amorphous InGaZnO4 of low density (5.24 g/cm³), In atom (neighbours O at 2.00, 2.18, 2.21 and 2.22 Å; nearest metal In at 3.03 Å; 2.19 Å from the defect) with the most spin in its sphere at an O vacancy (charge +1; the missing O was bonded to 2 In and 2 Zn; nearest metals In at 2.2 Å, Zn at 2.4 Å, In at 2.5 Å, Zn at 2.6 Å and Ga at 3.7 Å)
functional: LAK on r2SCAN geometries
remark: a learned potential made the glass; this form is never the stable one in HSE06
site-projected s spin magnetisation (PAW sphere): 0.079 electrons
p contribution to the atom's net spin in its projector augmented-wave (PAW) sphere: 0.056 electrons
d-projected spin population within the atomic PAW sphere: 0.002 electrons